Calculated properties

compound & space group & theory & result \\
\hline
Bi30GdLaO16Se32 & Pm, no. 6 & HSE06 & calculated band gap 1.21 eV \\
Bi5Te4Se2Cl2 & R-3m & r2SCAN+rVV10 & net magnetization 0.00 μ_B/atom \\